Computed values

PbSiGe$_6$ [I-4], under biaxial strain of -1.5% in the (110) plane
functional: GFN1-xTB (tight binding)
density of electronic states g(E) within roughly 0.2 eV on either side of the Fermi level: 0.044 states/eV per atom
strain energy per atom: 4.260 meV atom⁻¹
mean biaxial stress (tension positive): -1.704 GPa

ZnCu2SiTe3S [Pc]
functional: r2SCAN
m$_e$*: 0.15 m₀

In3Al4P4As3 [R3m]
functional: LDA
theoretical min. direct gap: 0.578 eV

PdSc$_2$Sb$_3$ [P-4m2], under biaxial strain of +0.75% in the (001) plane
functional: HSE06
theoretical bandgap: 0.00 eV

InLiNaSbS$_4$ [P2/m]
functional: PBEsol
harmonic mean of the directional hole effective masses: 0.562 m₀

La$_2$CI$_2$ [P-3m1], lattice fixed to that of Y$_2$CI$_2$
functional: HSE06+D3(BJ)
theoretical bandgap: 0.42 eV

Hf4ScGaN2 [P-6m2], +2% uniaxial strain along [1-100], other dimensions held
functional: r2SCAN
density of electronic states g(E) within roughly 0.2 eV on either side of the Fermi level: 0.478 states/eV per atom
strain energy per atom: 5.411 meV atom⁻¹
uniaxial stress (+ tensile, − compressive): 5.284 GPa

Li2InBiBr6 [R-3]
functional: optB86b-vdW
theoretical min. direct gap: 2.272 eV

CoZr$_2$Si$_2$ [C2/m], +1.5% axial strain in the [001] direction
functional: r2SCAN
atomic volume: 16.0 A^3/atom

HfZr3Co4Pt4In4 [P-43m], spins up-up-down-down
functional: PBEsol
remark: doubtful
total energy relative to the calculation initialised with parallel magnetic moments: 4.663 meV per Co atom

ZrGeSi$_2$O$_8$ [Pm]
functional: r2SCAN
atomic volume: 9.4 A^3/atom

FeMnRb$_2$C$_6$N$_6$ [Fm-3m], -1% axial strain in the [111] direction
functional: PBEsol
magnetization M: 0.06 μB/atom

InCsAs [C2/m]
functional: r2SCAN
lowest optical phonon frequency at Γ (imaginary shown as negative): 47.33 cm^-1

Zn$_4$SnSe$_5$ [I4/mmm]
functional: PBEsol
atomic volume: 20.0 A^3/atom

VPt3Se5Te3 [P3m1]
functional: rVV10
theoretical bandgap: 0.00 eV

Ga$_2$TiMg [P4/mmm]
functional: r2SCAN
Debye temperature (elastic): 459.5 K